DFT results

formula & space group & case & functional & result \\
\hline
WMo2N3 & Cmc21 & +0.75% biaxial strain in the (001) plane & PET-OMAD-S (machine-learned potential) & volume 10 Å³/atom \\
Ge$_{4}$HfSi$_{4}$Ti$_{2}$Zr & No. 21 & +1.5% strain along the [010] axis, no transverse cell relaxation & LDA & density of states within about 0.4 eV of the Fermi level 0.382 states/eV per atom \\